Calculated properties

amorphous Si3N4 with 4.3 NH2 and 4.3 NH per 100 Å² of surface, reaction N-H* + HfCl4 → N-HfCl3* + HCl at a full inhibitor layer of pivalic acid (bound by tBuCOOH + NH2* → C5H9O2* + NH3; 3.4 per nm²), A = 1.16 nm², P = 10 Pa
functional: transition-state theory on optB88-vdW//r²SCAN+rVV10
remark: not checked against measurements; from a constrained structure, not a true saddle; its edge-sharing tetrahedra may be unusually reactive; one patch of a glass that a learned potential made; the slab has a lower form; with estimated vibrations
Arrhenius activation energy of the reaction from the adsorbed state (250 °C): 3.68 eV
log10 of the rate constant of the reaction from the adsorbed state in s⁻¹ (250 °C): -24.7
log10 of the reaction probability per collision (250 °C): -37.4

a-HfO2 with a surface OH coverage of 6.7 per nm², reaction O-H* + Hf(MeCp)2Me(OMe) → O-Hf(MeCp)2Me* + MeOH (Hf(MeCp)2Me(OMe) = methoxo(methyl)bis(methylcyclopentadienyl)hafnium) at a full inhibitor layer of (dimethylamino)trimethylsilane (bound by SiMe3(NMe2) + H* → SiC3H9* + C2H7N; 2.5 per nm²), A = 1.19 nm², P = 10 Pa
functional: transition-state theory on optB88-vdW//r²SCAN+rVV10
remark: not checked against measurements; a surface atom is drawn up, over an unknown barrier; an unconfirmed saddle; one patch of a glass that a learned potential made; with estimated vibrations
Arrhenius activation energy of the reaction from the adsorbed state (250 °C): 2.23 eV
log10 of the rate constant of the reaction from the adsorbed state in s⁻¹ (250 °C): -10.6
log10 of the reverse rate constant in s⁻¹ (250 °C): 9.8
log10 of the reaction probability per collision (250 °C): -20.0

clean Cu(111), reaction HfCl4 → HfCl3* + Cl* at a full inhibitor layer of ethanol (bound by EtOH → C2H5O* + ½ H2; 4.7 per nm²), less one molecule per cell,, A = 1.48 nm², P = 10 Pa
functional: transition-state theory on rev-vdW-DF2//r²SCAN+rVV10
remark: not checked against measurements; includes a rearrangement of the surface; the inhibitors move aside, over an unknown barrier; with estimated vibrations
Arrhenius activation energy of the reaction from the adsorbed state (250 °C): 0.45 eV
log10 of the rate constant of the reaction from the adsorbed state in s⁻¹ (250 °C): 8.8
log10 of the forward rate per site in s⁻¹, ignoring the reverse reaction (250 °C): 4.1

a-SiO2 with a surface OH coverage of 4.1 per nm², reaction O-H* + Hf(OtBu)4 → O-Hf(OtBu)3* + tBuOH (Hf(OtBu)4 = tetrakis(tert-butoxo)hafnium) at a full inhibitor layer of (dimethylamino)trimethylsilane (bound by SiMe3(NMe2) + H* → SiC3H9* + C2H7N; 2.8 per nm²), A = 1.45 nm², P = 10 Pa
functional: transition-state theory on rev-vdW-DF2//r²SCAN+rVV10
remark: not checked against measurements; from a constrained structure, not a true saddle; one patch of a glass that a learned potential made; the slab has a lower form; with estimated vibrations
Arrhenius activation energy of the reaction from the adsorbed state (250 °C): 2.49 eV
log10 of the rate constant of the reaction from the adsorbed state in s⁻¹ (250 °C): -15.3
log10 of the reaction probability per collision (250 °C): -30.0